{"formula": "Mg4AgCu", "sg": "I422", "xc": "r²SCAN", "unit cell dimension a [Å]": 6.521, "c [Å]": 5.398, "crystallographic density Dx [g/cm3]": 3.887, "avg. NN distance rNN [Å]": 2.751, "minimum interatomic distance [Å]": 2.699}
{"formula": "cubic Cu7Ge", "sg": "No. 225", "case": "neutral V_Ge defect, 32-atom host supercell", "xc": "r²SCAN", "electronic density of states near the Fermi level (within about 0.4 eV) [states/eV per atom]": 0.306}